Simulation summary

We ran r2SCAN+rVV10 with independent particles and r2SCAN+rVV10's gap, where absorption reaches 1 per μm on Li4CdN2 (space group R3m, #160) and found that its optical absorption edge taken at α = 1 μm⁻¹ is 1.21 eV.